Calculated properties

1. Ge5SiN8 (R-3m), neutral Ge vacancy (VGe) (6-fold site), supercell of 28 atoms: PBEsol mean outward NN displacement Δr around the defect 0.139 Å, displacement d_max of the most displaced host atom 0.216 Å
2. Sn2Si3Ge5 (Cm), neutral Sn vacancy (site 1 of 2), 30-atom cell: PBEsol mean outward NN displacement Δr around the defect -0.684 Å, displacement d_max of the most displaced host atom 2.131 Å
3. Ga2NP (P3m1), neutral P vacancy (VP) (site 1 of 3), supercell of 36 atoms: PBE mean outward NN displacement Δr around the defect -0.281 Å, displacement d_max of the most displaced host atom 0.314 Å
4. ZrTa3C4 (Pm-3m), neutral C vacancy (VC) (next to 6 Ta), supercell of 32 atoms: PBEsol mean outward NN displacement Δr around the defect 0.128 Å, displacement d_max of the most displaced host atom 0.128 Å